nitrided SiO2 on Si(110), O atom (bonded to 2 Si at 1.62 Å with an angle of 163°; 3.1 Å from the defect's centre; 0.7 Å into the amorphous SiO2 from the interface) at a Si dangling bond (backed by three Si, a centre of the Pb family) (charge +1; 1.1 Å into the Si from the interface) in a stack by HSE (remark: one small model of the interface) → intrinsic-atomic-orbital (IAO) charge of O (ground state) -0.90 e